Computed values

According to PBEsol, a neutral W vacancy defect (v_W) in WNi6Ga (P4/mmm, No. 123) (32 atoms per supercell) has an average DOS within approximately ±0.4 eV of the Fermi level of 0.765 states/eV per atom.
According to LDA, Ta4Al2CN (P-3m1, No. 164) has an average DOS within approximately ±0.4 eV of the Fermi level of 0.309 states/eV per atom.
At the HISS level, a Cr dopant on a Sn site (Cr_Sn) in L12 Pt3Sn (1 in every 8 substituted) shows an average DOS within approximately ±0.4 eV of the Fermi level of 0.354 states/eV per atom, a spin polarization P close to the Fermi level of -0.92 %, a net spin magnetic moment per cell of 6.436 Bohr magnetons and a maximum spin magnetic moment on a single atom of 3.859 Bohr magnetons.
According to r²SCAN+SOC, an Ag dopant on a Cu site (Ag_Cu) (site 2 of 4) in Y3Cu8Ga (Cm, No. 8) (1 in every 24 substituted) has an average DOS within approximately ±0.4 eV of the Fermi level of 0.510 states/eV per atom.
At the optB88-vdW level, a Ta dopant on an Ir site (Ta_Ir) in IrAl3 (P6_3/mmc, No. 194) (dopant: Ta, 25%) shows an average DOS within approximately ±0.4 eV of the Fermi level of 0.293 states/eV per atom.
At the PBEsol level, a Cd dopant on a Pd site (Cd_Pd) in SrPdAs (P6_3/mmc, No. 194) (1 in every 8 substituted) shows an average DOS within approximately ±0.4 eV of the Fermi level of 0.492 states/eV per atom.
According to r2SCAN, a N dopant on a C site (N_C) (site 2 of 2) in Zr5C3Sn2 (C2/m, No. 12) (1 in every 9 substituted) has an average DOS within approximately ±0.4 eV of the Fermi level of 0.324 states/eV per atom.
At the rVV10 level, a Te dopant on a Se site (Te_Se) in FeRhSe2 (P-4m2, No. 115) (dopant: Te, 25%) shows an average DOS within approximately ±0.4 eV of the Fermi level of 0.696 states/eV per atom.
At the TM level, a neutral C vacancy defect (v_C) (next to 1 Hf and 5 Ti) in HfTi4C5 (I4/m, No. 87) (40 atoms per supercell) shows an average DOS within approximately ±0.4 eV of the Fermi level of 0.190 states/eV per atom.
According to r2SCAN, a neutral Zn vacancy defect (v_Zn) (site 3 of 3) in MgCu4Zn3 (P4/mmm, No. 123) (32 atoms per supercell) has an average DOS within approximately ±0.4 eV of the Fermi level of 0.257 states/eV per atom.
According to PBEsol, a Hf dopant on a Zr site (Hf_Zr) (site 2 of 2) in Zr4TiN5 (R-3m, No. 166) (dopant: Hf, 8.33%) has an average DOS within approximately ±0.4 eV of the Fermi level of 0.348 states/eV per atom.
According to PBEsol, Ti3VZnAlC2 (Cm, No. 8) has an average DOS within approximately ±0.4 eV of the Fermi level of 0.528 states/eV per atom and a formation energy referenced to the P-6m2 phases of V4ZnAlC2 and Ti4ZnAlC2 of -6.589 meV/atom.